Calculated properties

LAK on r2SCAN geometries gives 4H-SiC:B (P63mc, [B] = 3.0×10²¹ cm⁻³, 6.25% of Si sites) (periodic array of neutral dopants, site beside 4 C (hexagonal), at the undoped r2SCAN lattice, site symmetry 3m, no spin-orbit coupling) (remark: not checked against measurements; another form is close in energy, and other methods may prefer it) a ΔE on doping of the lowest split VBM level of -0.394 eV, a spectral weight in the lowest-energy level arising from valence band edge splitting of 12 %, a ΔE on doping of the 2nd-lowest split VBM level of 0.327 eV and a spectral weight (SW) of the second lowest of the levels split from the top of the valence band of 86 %. B3LYP-D4/C-PCM predicts that Zn-O bond cleavage in Zn(OH)(H$_{2}$O)$_{2}$-OIn(OH)$_{2}$(H$_{2}$O) (a cluster model for In, Ga, Zn or Sn oxides such as IGZO or ITO) by aqueous HF (3 further explicit waters, etchant at 1 mol/L, a path on which the metal first binds the new group) (remark: this method missed its lab check; the metal has fewer neighbors than in many solids, so may react far more easily than its film; the metal may hold too few waters; ωB97M-V's barriers on metals are below measured ones; forms with a further bridge, which can be much lower, were left out) has a ΔG at 25 °C from the lower to the upper of the two points defining the ωB97M-V barrier of 31.6 kJ mol⁻¹. LAK on r2SCAN geometries predicts that a Ga atom (bonded to 5 O; 3.76 Å from the defect) at an O vacancy (charge +2; the missing O was bonded to 2 Ga and 1 Zn; nearest metals Ga at 1.8 Å, Zn at 2.0 Å, Ga at 2.1 Å, Ga at 3.3 Å and Ga at 3.7 Å) in amorphous InGaZnO$_{4}$ with a low mass density of 5.53 g cm⁻³ (remark: such values missed their lab check; a learned potential made the glass) has a ⁷¹Ga quadrupolar coupling constant C_Q of 17.8 MHz. transition-state theory on RPBE//r2SCAN+rVV10 predicts that the etch step (*O)2SiF2 + COF2(g) → (*O)SiF3 + *OCOF (COF2 breaking the Si-O back bond; once the site has reacted with 1 HF) on α-cristobalite SiO$_{2}$(101) with a surface F concentration of 4.9 × 10¹⁴ atoms/cm² (1.63 nm² cell) (remark: r2SCAN+rVV10 missed its lab check on barriers) has a log₁₀ of the barrier-crossing rate (s⁻¹ per free site) from the gas phase at 25 °C and 1 Torr of -41.8, a log₁₀ of the barrier-crossing rate (s⁻¹ per free site) from the gas phase at 250 °C and 1 Torr of -23.8 and a log₁₀ of the barrier-crossing rate (s⁻¹ per free site) from the gas phase at 600 °C and 1 Torr of -14.0. transition-state theory on r2SCAN-D4//PBE0-D3(BJ) predicts that the gas-phase reaction BiMe3 + H2O → BiMe2(OH) + CH4 (remark: not checked against measurements; the barrier from the reactants' complex may be much higher) has a log10 of the pseudo-first-order rate constant in s⁻¹ at 100 Pa of co-reactant and 200 °C of -11.8, a log10 of the pseudo-first-order rate constant in s⁻¹ at 100 Pa of co-reactant and 300 °C of -9.2 and a log10 of the pseudo-first-order rate constant in s⁻¹ at 100 Pa of co-reactant and 400 °C of -7.3. transition-state theory on RPBE with r2SCAN+rVV10's prefactor predicts that a single Ir adatom at a close-packed step of W(110) (remark: the same calculation in r2SCAN+rVV10 missed its lab check on barriers) has a terrace diffusion hop rate per path at 25 °C of 0.00047 s⁻¹, a terrace diffusion hop rate per path at 100 °C of 0.56 s⁻¹, a terrace diffusion hop rate per path at 250 °C of 1800 s⁻¹ and a terrace diffusion hop rate per path at 400 °C of 160000 s⁻¹. DFT-LDA gives RP Sr$_{4}$Zr$_{3}$O$_{10}$ (stress-free, space group P21/c, the ideal Ruddlesden-Popper cell's axes a ≤ b, single domain at 0 K and fixed strain) (remark: the Ruddlesden-Popper cell can't hold tilts that may lower it) a total (electronic + ionic) dielectric constant along a of 30.2, a b-axis static dielectric constant of 30.2 and a zero-frequency relative permittivity for E ∥ c of 20.8. rev-vdW-DF2 predicts that the reaction Ti(CH3)CpCl2* + H* → TiCpCl2* + CH4* on Al-terminated γ-TiAl(110) (remark: this method missed its lab check; the barrier may be far too high, as the path may not begin at the reactant's lowest pose) has an activation energy relative to the separately adsorbed reactants of 1.48 eV. transition-state theory on ωB97M-V//r2SCAN+rVV10 predicts that the reaction N-H* + Si2H6 → N-SiH3* + SiH4 on a-Si$_{3}$N$_{4}$ with 4.3 NH$_{2}$/nm² and 4.3 NH/nm² (1.16 nm² cell, gas at 10 Pa) (remark: r2SCAN+rVV10 missed its lab check on sticking probabilities; a lower path may exist; its edge-sharing tetrahedra may be unusually reactive; one patch of a glass that a learned potential made; the slab has a lower form; with estimated vibrations) has an Arrhenius activation energy at 250 °C, relative to the adsorbed state of 1.40 eV, a log10 of the rate constant from the adsorbed state in s⁻¹ at 250 °C of -0.8, a log k$_{b}$ (base 10, backward reaction, s⁻¹) at 250 °C of -6.4 and a log10 of the reaction probability at 250 °C of -12.2. r2SCAN+rVV10 gives the reaction SiCl2* → SiCl* + Cl* (decomposition of an adsorbed fragment; the group's Cl moves to a surface Si atom that is bonded to its site) bridging neighbouring atoms of two dimers in one row (Si and Si) on otherwise clean Si(001)-2×1 (2.36 nm² cell) (remark: the saddle covers only part of the step) a d(Cl–Si) at the TS (bond formed) of 2.59 angstrom, a d(Si–Cl) at the TS (bond cleaved) of 2.24 angstrom and a lower bound on the imaginary frequency of the transition state of 70 1/cm. B3LYP-D4/C-PCM with no outer waters gives aqueous-phase [Si(C$_{6}$H$_{5}$O$_{2}$)(OH)$_{3}$] (tetrahedral, singlet, ligand bound by 1 phenolic O, protonated at phenolic O; ligand, in any protonation state: catecholate) an O–H bond length for the most positively charged H of 0.970 angstrom, a zero-point vibrational energy of 372.4 kJ mol⁻¹ and a coordination number of the Si center of 4. DFT (PBEsol) gives the Σ31 (651)[-111] symmetric tilt grain boundary in bcc Ta (remark: not checked against measurements; may depend on the cell's size) a work of separation of 4.44 J/m2. HSE06 hybrid DFT gives a V$_{O}$ center in hafnon (hafnium(IV) silicate) (charge +1, spin 1/2, about Cs symmetry, nucleus: O with 1 Si at 1.61 Å and 2 Hf at 2.22 to 2.23 Å, 1.61 Å from the atom with the most spin) (remark: this charge is never the stable one) a p-projected spin magnetization within the atom's PAW sphere of 0.061 electrons. rev-vdW-DF2 predicts that scission of surface-bound CCO into surface-bound CO and a carbon adatom on Ru(10$\bar{1}$5) (remark: this method missed its lab check) has a forward barrier E$_{a}$,fwd, referenced to the adsorbed reactant of 0.57 eV. LAK on r2SCAN geometries predicts that an In atom (bonded to 6 O; 2.53 Å from the defect) at interstitial H (charge -1; as a hydroxyl; nearest metals In at 2.2 Å, Zn at 2.4 Å, Zn at 2.5 Å, In at 2.5 Å and In at 2.9 Å) in non-crystalline In–Ga–Zn oxide with [In]:[Ga]:[Zn] = 5:1:6 (remark: such values missed their lab check, which had only other elements; a learned potential made the glass; metals trap two of the electrons, and in HSE06 such forms are almost never as stable as charge +1; includes a lasting rearrangement of the glass) has a ¹¹⁵In nuclear quadrupole coupling constant (C_Q) of -177 MHz. r2SCAN+rVV10 gives the midpoint configuration between AbC AcB and AbC BaC in antiparallel-stacked bilayer HfSe$_{2}$ (at +4% biaxial strain, sites lettered from the bottom, anions in capitals) (remark: not checked against measurements) a total energy minus that of the AbC AcB-stacked structure of 14.06 meV per unit cell and an interlayer distance between facing atomic planes of 3.297 angstrom.